TiTaV2Ge2 (space group P4mm) by PBEsol => minimum optical phonon frequency ω$_{min}$ at the Γ point (imaginary modes negative) 94.56 cm^-1, phonon resistivity ρ$_{ph}$ perpendicular to c at room temperature 19.99 uOhm cm, phonon-limited resistivity along the c axis at room temperature 39.98 uOhm cm, electron-phonon coupling parameter 0.319, conduction-electron mean free path at room temperature 6.929 nm